First-principles data

We ran r²SCAN on Na2Mg2Zn15 [#166] and found that its plasma frequency anisotropy ωp,mid/ωp,max along the principal axes is 1, its solar absorptance of a flat surface is 20 %, its daylight transmittance at a film thickness of 10 nm is 16 %, its negative of the ratio of the real to the imaginary part of the permittivity at 633 nm is 1.02, its optical reflectance for 633 nm light is 78 % and its variation of reflectance R with polarisation at 633 nm is 1 points.

When AgGaAl4 [#63] is calculated with r²SCAN, the plasma frequency anisotropy ωp,mid/ωp,max along the principal axes is 0.86, the solar absorptance of a flat surface is 13 %, the daylight transmittance at a film thickness of 10 nm is 8 %, the negative of the ratio of the real to the imaginary part of the permittivity at 633 nm is 1.69, the optical reflectance for 633 nm light is 88 % and the variation of reflectance R with polarisation at 633 nm is 2 points.

We ran r²SCAN on Li5Mg5Ga2 [#12] and found that its plasma frequency anisotropy ωp,mid/ωp,max along the principal axes is 0.93, its solar absorptance of a flat surface is 26 %, its daylight transmittance at a film thickness of 200 nm is 0.00 %, its negative of the ratio of the real to the imaginary part of the permittivity at 555 nm is 1.22, its optical reflectance for 555 nm light is 77 % and its variation of reflectance R with polarisation at 555 nm is 4 points.

We ran r²SCAN on CsAu3 [#166] and found that its plasma frequency anisotropy ωp,mid/ωp,max along the principal axes is 1, its solar absorptance of a flat surface is 42 %, its daylight transmittance at a film thickness of 10 nm is 67 %, its negative of the ratio of the real to the imaginary part of the permittivity at 633 nm is 0.99, its optical reflectance for 633 nm light is 51 % and its variation of reflectance R with polarisation at 633 nm is 57 points.

When MgHfNi4 [#216] is calculated with r²SCAN, the plasma frequency anisotropy ωp,mid/ωp,max along the principal axes is 1, the solar absorptance of a flat surface is 37 %, the daylight transmittance at a film thickness of 10 nm is 28 %, the negative of the ratio of the real to the imaginary part of the permittivity at 633 nm is 0.37, the optical reflectance for 633 nm light is 59 % and the variation of reflectance R with polarisation at 633 nm is 0 points.

When In5GaSn [#57] is calculated with r²SCAN, the plasma frequency anisotropy ωp,mid/ωp,max along the principal axes is 0.85, the solar absorptance of a flat surface is 12 %, the daylight transmittance at a film thickness of 10 nm is 13 %, the negative of the ratio of the real to the imaginary part of the permittivity at 633 nm is 1.94, the optical reflectance for 633 nm light is 87 % and the variation of reflectance R with polarisation at 633 nm is 2 points.

We ran r²SCAN on ScW2C3 [P63/mmc] and found that its plasma frequency anisotropy ωp,mid/ωp,max along the principal axes is 1, its solar absorptance of a flat surface is 57 %, its daylight transmittance at a film thickness of 10 nm is 45 %, its negative of the ratio of the real to the imaginary part of the permittivity at 633 nm is 0.00, its optical reflectance for 633 nm light is 31 % and its variation of reflectance R with polarisation at 633 nm is 1 points.

We ran r2SCAN+rVV10 on PbTe3 [#123] and found that its plasma frequency anisotropy ωp,mid/ωp,max along the principal axes is 0.99, its solar absorptance of a flat surface is 28 %, its daylight transmittance at a film thickness of 200 nm is 0.00 %, its negative of the ratio of the real to the imaginary part of the permittivity at 555 nm is 0.46, its optical reflectance for 555 nm light is 70 % and its variation of reflectance R with polarisation at 555 nm is 6 points.

When Pd6Te [#166] is calculated with r²SCAN, the plasma frequency anisotropy ωp,mid/ωp,max along the principal axes is 1, the solar absorptance of a flat surface is 35 %, the daylight transmittance at a film thickness of 10 nm is 27 %, the negative of the ratio of the real to the imaginary part of the permittivity at 350 nm is 0.23, the optical reflectance for 350 nm light is 48 % and the variation of reflectance R with polarisation at 350 nm is 3 points.

When Y5As3 [#193] is calculated with r²SCAN, the plasma frequency anisotropy ωp,mid/ωp,max along the principal axes is 0.65, the solar absorptance of a flat surface is 56 %, the daylight transmittance at a film thickness of 10 nm is 43 %, the negative of the ratio of the real to the imaginary part of the permittivity at 555 nm is 0.00, the optical reflectance for 555 nm light is 37 % and the variation of reflectance R with polarisation at 555 nm is 1 points.

We ran r²SCAN on LiHf3N4 [#217] and found that its plasma frequency anisotropy ωp,mid/ωp,max along the principal axes is 1, its solar absorptance of a flat surface is 60 %, its daylight transmittance at a film thickness of 200 nm is 20 %, its negative of the ratio of the real to the imaginary part of the permittivity at 555 nm is 0.00, its optical reflectance for 555 nm light is 11 % and its variation of reflectance R with polarisation at 555 nm is 0 points.

When Ti2TaN3 [#194] is calculated with r²SCAN, the plasma frequency anisotropy ωp,mid/ωp,max along the principal axes is 1, the solar absorptance of a flat surface is 37 %, the daylight transmittance at a film thickness of 10 nm is 42 %, the negative of the ratio of the real to the imaginary part of the permittivity at 633 nm is 0.99, the optical reflectance for 633 nm light is 70 % and the variation of reflectance R with polarisation at 633 nm is 13 points.

When Ca4MnGe [#129] is calculated with r²SCAN, the plasma frequency anisotropy ωp,mid/ωp,max along the principal axes is 1, the solar absorptance of a flat surface is 48 %, the daylight transmittance at a film thickness of 10 nm is 46 %, the negative of the ratio of the real to the imaginary part of the permittivity at 555 nm is 0.13, the optical reflectance for 555 nm light is 44 % and the variation of reflectance R with polarisation at 555 nm is 3 points.

When tantalum diselenide [#166] is calculated with r²SCAN, the plasma frequency anisotropy ωp,mid/ωp,max along the principal axes is 1, the solar absorptance of a flat surface is 55 %, the daylight transmittance at a film thickness of 10 nm is 73 %, the negative of the ratio of the real to the imaginary part of the permittivity at 633 nm is 0.12, the optical reflectance for 633 nm light is 47 % and the variation of reflectance R with polarisation at 633 nm is 36 points.

When Y9Sn4Se10 [#65] is calculated with r²SCAN, the plasma frequency anisotropy ωp,mid/ωp,max along the principal axes is 1, the solar absorptance of a flat surface is 60 %, the daylight transmittance at a film thickness of 200 nm is 1 %, the negative of the ratio of the real to the imaginary part of the permittivity at 555 nm is 0.00, the optical reflectance for 555 nm light is 25 % and the variation of reflectance R with polarisation at 555 nm is 6 points.

When Ca3Sc2S5 [#194] is calculated with r²SCAN, the plasma frequency anisotropy ωp,mid/ωp,max along the principal axes is 1, the solar absorptance of a flat surface is 68 %, the daylight transmittance at a film thickness of 200 nm is 11 %, the negative of the ratio of the real to the imaginary part of the permittivity at 555 nm is 0.00, the optical reflectance for 555 nm light is 10 % and the variation of reflectance R with polarisation at 555 nm is 7 points.

We ran r²SCAN on BSb3N [#150] and found that its plasma frequency anisotropy ωp,mid/ωp,max along the principal axes is 1, its solar absorptance of a flat surface is 28 %, its daylight transmittance at a film thickness of 10 nm is 12 %, its negative of the ratio of the real to the imaginary part of the permittivity at 633 nm is 0.65, its optical reflectance for 633 nm light is 76 % and its variation of reflectance R with polarisation at 633 nm is 5 points.

When CaYP2 [#166] is calculated with r²SCAN, the plasma frequency anisotropy ωp,mid/ωp,max along the principal axes is 1, the solar absorptance of a flat surface is 58 %, the daylight transmittance at a film thickness of 200 nm is 0.00 %, the negative of the ratio of the real to the imaginary part of the permittivity at 555 nm is 0.00, the optical reflectance for 555 nm light is 27 % and the variation of reflectance R with polarisation at 555 nm is 4 points.

We ran r²SCAN on Ta2Zn3Al14Ge [#11] and found that its plasma frequency anisotropy ωp,mid/ωp,max along the principal axes is 0.99, its solar absorptance of a flat surface is 24 %, its daylight transmittance at a film thickness of 10 nm is 9 %, its negative of the ratio of the real to the imaginary part of the permittivity at 633 nm is 0.57, its optical reflectance for 633 nm light is 75 % and its variation of reflectance R with polarisation at 633 nm is 7 points.

When L12 Fe3Ga is calculated with r²SCAN, the plasma frequency anisotropy ωp,mid/ωp,max along the principal axes is 1, the solar absorptance of a flat surface is 35 %, the daylight transmittance at a film thickness of 10 nm is 20 %, the negative of the ratio of the real to the imaginary part of the permittivity at 555 nm is 0.59, the optical reflectance for 555 nm light is 66 % and the variation of reflectance R with polarisation at 555 nm is 0 points.

We ran r2SCAN+rVV10 on InAsS [P21/m] (remark: only rough, in a semimetal) and found that its plasma frequency anisotropy ωp,mid/ωp,max along the principal axes is 0.52.

We ran r²SCAN on MgIn [#88] and found that its plasma frequency anisotropy ωp,mid/ωp,max along the principal axes is 1, its solar absorptance of a flat surface is 25 %, its daylight transmittance at a film thickness of 10 nm is 10 %, its negative of the ratio of the real to the imaginary part of the permittivity at 633 nm is 0.53, its optical reflectance for 633 nm light is 76 % and its variation of reflectance R with polarisation at 633 nm is 8 points.

We ran r²SCAN on Ca4Mg13Al12 [I-43m] and found that its plasma frequency anisotropy ωp,mid/ωp,max along the principal axes is 1, its solar absorptance of a flat surface is 26 %, its daylight transmittance at a film thickness of 10 nm is 12 %, its negative of the ratio of the real to the imaginary part of the permittivity at 250 nm is 2.52, its optical reflectance for 250 nm light is 76 % and its variation of reflectance R with polarisation at 250 nm is 0 points.

We ran r²SCAN on Ga3Al [#136] and found that its plasma frequency anisotropy ωp,mid/ωp,max along the principal axes is 1, its solar absorptance of a flat surface is 22 %, its daylight transmittance at a film thickness of 10 nm is 10 %, its negative of the ratio of the real to the imaginary part of the permittivity at 532 nm is 1.02, its optical reflectance for 532 nm light is 78 % and its variation of reflectance R with polarisation at 532 nm is 10 points.

When SnSF [P213] is calculated with r²SCAN, the plasma frequency anisotropy ωp,mid/ωp,max along the principal axes is 1, the solar absorptance of a flat surface is 72 %, the daylight transmittance at a film thickness of 10 nm is 88 %, the negative of the ratio of the real to the imaginary part of the permittivity at 633 nm is 0.00, the optical reflectance for 633 nm light is 15 % and the variation of reflectance R with polarisation at 633 nm is 0 points.

When Y5Si3 [#193] is calculated with r2SCAN+rVV10, the plasma frequency anisotropy ωp,mid/ωp,max along the principal axes is 0.98, the solar absorptance of a flat surface is 52 %, the daylight transmittance at a film thickness of 10 nm is 29 %, the negative of the ratio of the real to the imaginary part of the permittivity at 633 nm is 0.00, the optical reflectance for 633 nm light is 48 % and the variation of reflectance R with polarisation at 633 nm is 2 points.

We ran r²SCAN on Ni2H [#58] and found that its plasma frequency anisotropy ωp,mid/ωp,max along the principal axes is 0.92, its solar absorptance of a flat surface is 33 %, its daylight transmittance at a film thickness of 10 nm is 27 %, its negative of the ratio of the real to the imaginary part of the permittivity at 633 nm is 0.50, its optical reflectance for 633 nm light is 62 % and its variation of reflectance R with polarisation at 633 nm is 1 points.

When TaVRe2 [Fm-3m] is calculated with r²SCAN, the plasma frequency anisotropy ωp,mid/ωp,max along the principal axes is 1, the solar absorptance of a flat surface is 37 %, the daylight transmittance at a film thickness of 10 nm is 19 %, the negative of the ratio of the real to the imaginary part of the permittivity at 633 nm is 0.00, the optical reflectance for 633 nm light is 55 % and the variation of reflectance R with polarisation at 633 nm is 0 points.

When ZnAl2 [Cmcm] is calculated with r²SCAN, the plasma frequency anisotropy ωp,mid/ωp,max along the principal axes is 0.90, the solar absorptance of a flat surface is 8 %, the daylight transmittance at a film thickness of 10 nm is 9 %, the negative of the ratio of the real to the imaginary part of the permittivity at 633 nm is 3.24, the optical reflectance for 633 nm light is 93 % and the variation of reflectance R with polarisation at 633 nm is 0 points.

When RuPt2 [P4/nmm] is calculated with r2SCAN+rVV10, the plasma frequency anisotropy ωp,mid/ωp,max along the principal axes is 1, the solar absorptance of a flat surface is 19 %, the daylight transmittance at a film thickness of 10 nm is 12 %, the negative of the ratio of the real to the imaginary part of the permittivity at 633 nm is 1.08, the optical reflectance for 633 nm light is 80 % and the variation of reflectance R with polarisation at 633 nm is 4 points.

When CsNdCuTe3 [#11] is calculated with r²SCAN, the plasma frequency anisotropy ωp,mid/ωp,max along the principal axes is 0.48, the solar absorptance of a flat surface is 74 %, the negative of the ratio of the real to the imaginary part of the permittivity at 1550 nm is 0.09, the optical reflectance for 1550 nm light is 44 % and the variation of reflectance R with polarisation at 1550 nm is 34 points.

When Ti2O2N [#59] is calculated with r²SCAN, the plasma frequency anisotropy ωp,mid/ωp,max along the principal axes is 0.97, the solar absorptance of a flat surface is 62 %, the daylight transmittance at a film thickness of 200 nm is 2 %, the negative of the ratio of the real to the imaginary part of the permittivity at 555 nm is 0.00, the optical reflectance for 555 nm light is 20 % and the variation of reflectance R with polarisation at 555 nm is 17 points.